{"compound": "Sn2AsTe", "space_group": "R-3m", "method": "PBEsol", "cell volume per atom [Å³/atom]": 26.8}
{"compound": "FePtNi10 intermetallic", "space_group": "C2/m", "method": "r2SCAN+rVV10", "cell volume per atom [Å³/atom]": 11.0}
{"compound": "zirconium hafnium nitride Zr2HfN", "space_group": "P6_3/mmc", "method": "PET-OMAD-S (machine-learned potential)", "cell volume per atom [Å³/atom]": 17.4}
{"compound": "GaB4As5", "space_group": "Cm", "method": "N12", "cell volume per atom [Å³/atom]": 15.0}